tetragonal P42/nmc Hf₀.₅Zr₀.₅O₂ (100) film sandwiched between Ru(0001) electrodes under short-circuit conditions, 8 cation planes thick, ordered alloy, clamped to the polar phase's lattice, pseudocubic indices, fourfold axis in the plane along the polar phase's long axis, hcp Ru strained to fit the film, abrupt single-domain model / r2SCAN+rVV10 (remark: not checked against measurements; the electrode is strained by up to 5.9%) / energy difference ΔE with respect to the equivalent polar-film capacitor: 87 meV per formula unit / part of the energy relative to the polar capacitor that comes from the two interfaces and the field: 0.23 J/m²